Formula; Space group; System; Functional; Remark; Result
rutile GeO2; P4_2/mnm, #136; substitutional Ce on the Ge site; r²SCAN with HSE06 band edges + a polaron self-interaction correction; "such peaks were too low in GaN; not checked against measurements"; emission peak if radiative (electron capture at charge +1) 2.33 eV
4H-SiC; -; defect pair of an O interstitial and substitutional F on the C site, 4H polytype, charge +1, Cs symmetry, local vibrational mode: the only one, an asymmetric Si-O-Si stretch; r2SCAN; -; isotope shift of the harmonic wavenumber (¹⁸O in place of ¹⁶O at the defect's O) -41.2 cm-1
the aqueous oxidation of the Si-Si bond of Si(SiH3)3-SiH3 (a cluster model of silicon) by HO2⁻; -; 3 further explicit waters, etchant at 1 mol/L, an alternative to the lowest path found, multistep oxidation; ωB97M-V/C-PCM//B3LYP-D4; "this method missed its lab check; a structure keeps a stray imaginary mode"; Gibbs energy barrier at 25 °C (largest rise from the reactants or any minimum reached first) 38.7 kJ/mol
a parallel bilayer of SnSe2 on HfSe2 in AbC BcA stacking; -; sites lettered from the bottom, anions in capitals, strained to a common lattice; rev-vdW-DF2 with spin-orbit coupling; not checked against measurements; "valence band maximum relative to the vacuum above (at Γ) -5.699 eV; share of the valence band maximum on layer 1 from the bottom 97 %; share of the valence band maximum on layer 2 from the bottom 3 %; conduction band minimum relative to the vacuum above (at M) -5.456 eV; share of the conduction band minimum on layer 1 from the bottom 28 %; share of the conduction band minimum on layer 2 from the bottom 72 %"
one Cu adatom on bare c-TaN(100) (distorted); -; -; transition-state theory on RPBE with rev-vdW-DF2's prefactor; "the same calculation in r2SCAN+rVV10 missed its lab check on barriers; a soft, vacancy-free slab, unlike the real crystal; only a scale, as the barrier is under 3 kT"; "rate per path of hopping in the easiest direction (25 °C) 9.2e+10 s⁻¹; rate per path of hopping in the easiest direction (100 °C) 1.6e+11 s⁻¹; rate per path of hopping in the easiest direction (250 °C) 3e+11 s⁻¹; rate per path of hopping in the easiest direction (400 °C) 4.3e+11 s⁻¹"
Ru(10-15) with adsorbed CHCHCCH; -; -; rev-vdW-DF2; -; "net Bader charge on the adsorbate -1.00 e; work function change on adsorption (one adsorbate per 1.35 nm²) -0.26 eV; highest harmonic wavenumber of the adsorbate 2993 cm-1"
a-Al2O3 slab with 7.2 surface OH per nm²; -; "reaction C4H10O3P* + H* → BuPO3H2 at a full inhibitor layer of butylphosphonic acid (bound by BuPO3H2 + OH* → PC4H10O3* + H2O; 5.4 per nm²), 1.11 nm² cell"; HSE06-D3(BJ)//r²SCAN+rVV10; "r2SCAN+rVV10 missed its lab check on layers' densities and losses; a higher saddle may lie on the way; one patch of a glass that a learned potential made; the slab has a lower form"; activation barrier 1.37 eV
bilayer of a-Al2O3 on top of a-SiO2; -; "O atom (bonded to 2 Al at 1.71 to 1.76 Å with an angle of 128°; 3.6 Å from the defect's centre; 3.6 Å into the amorphous Al2O3 from the interface) at an O vacancy (charge -2; 4.4 Å into the amorphous Al2O3 from the interface) in a stack"; HSE06; "one small model of the interface; includes a wider rearrangement of the stack"; intrinsic-atomic-orbital (IAO) charge of O (ground state) -0.95 e
a-In–Ga–Zn–O with cation ratio In:Ga:Zn = 1:3:2; -; "O atom (bonded to 1 In, 1 Ga and 1 Zn; 2.19 Å from the defect) at interstitial H (charge +1; as a hydroxyl; nearest metals Ga at 2.3 Å, Zn at 2.7 Å, In at 2.7 Å, Ga at 2.9 Å and In at 2.9 Å)"; HSE06 on r²SCAN geometries; "such values missed their lab check; a learned potential made the glass"; quadrupole coupling C_Q of ¹⁷O 5.11 MHz
adsorbate-free c(4×4)β GaAs(001); -; reaction PH3(g) → PH2* + H* (dissociative adsorption) at the two atoms of one dimer (bare As and bare As), the dimer is the middle one of its block, 1.28 nm² cell; HSE06-D3(BJ)//r²SCAN+rVV10; "not checked against measurements; other bonds change too"; reaction energy (from the separated reactants to the product) 0.97 eV
hydroxylated monoclinic HfO2(-111), with 2.3 terminal OH and 2.3 bridging OH per nm²; -; "surface O atom (bonded to 3 Hf, and to Si of the adsorbate; 1.3 Å below the adsorbate-free surface's top heavy atom) beside intact adsorbed trisilylamine, coverage 0.76 per nm²"; r²SCAN+rVV10; -; "shortest bond length O-Hf 2.16 Å; longest bond length O-Hf 2.27 Å; bond length O-Si (to the adsorbate) 1.83 Å"
amorphous Si3N4 with 4.3×10¹⁴ cm⁻² NH2 and 4.3×10¹⁴ cm⁻² NH; -; reaction Ru(tmm)(CO)3 → Ru(tmm)(CO)2* + CO (Ru(tmm)(CO)3 = tricarbonyl(trimethylenemethane)ruthenium), 1.16 nm² cell; ωB97M-V//r²SCAN+rVV10; "not checked against measurements; its edge-sharing tetrahedra may be unusually reactive; one patch of a glass that a learned potential made; the slab has a lower form"; "reaction energy (from the separated reactants to the adsorbed products) -0.16 eV; reaction energy (from the separated reactants to the separated products) 0.06 eV; desorption energy of the gaseous product 0.22 eV"
CuAl2; I4/mcm, #140; free-standing [100] nanowire (d = 0.8 nm), 21 atoms per repeat, as Al14Cu7; r2SCAN; not checked against measurements; "excess energy over the bulk crystal (0 K) 0.641 eV/atom; excess energy per nominal surface area (0 K) 1.43 J/m²"
OH-terminated α-cristobalite SiO2(101) with 4.9 single Si-OH groups per nm²; -; "band of the bend of CH bonded to two C and Ru (mixed with the skeletal bend at CH bonded to two C and Ru; the 5th highest in wavenumber of 5 such; 6 modes per cell) at the reacting site after the step O-H* + Ru(EtCp)(dmpd) → O-Ru(EtCp)* + Hdmpd (dmpd = 2,4-dimethylpentadienyl), 1.6 nm² cell"; r²SCAN+rVV10; "not checked against measurements; the product may have lower forms"; infrared intensity (per cell, field normal to the surface) 65 km/mol
amorphous In-Ga-Zn oxide (In:Ga:Zn = 3:1:1); -; "O atom (neighbours Zn at 1.86 Å (which has 3 O), Zn at 1.93 Å (4 O), Zn at 1.94 Å (4 O); 3.38 Å from the defect) at an O vacancy holding one H (charge -1; as H on metal; the missing O was bonded to 2 In and 1 Zn; nearest metals Ga at 1.1 Å, Zn at 1.8 Å, Zn at 2.0 Å, In at 3.3 Å and Zn at 3.4 Å)"; HSE06 on r²SCAN geometries; "such values missed their lab check; a learned potential made the glass; it may ionize in a larger cell; metals trap two of the electrons, and in HSE06 such forms are almost never as stable as charge +1"; "quadrupole coupling C_Q of ¹⁷O 3.90 MHz; field-gradient asymmetry η 0.31"
unimolecular decomposition SnH2(SiH3)⁻ → H + SnH(SiH3)⁻ in vacuum; -; -; ωB97M-V//ωB97X-D3(BJ); not checked against measurements; dissociation energy at 0 K 2.73 eV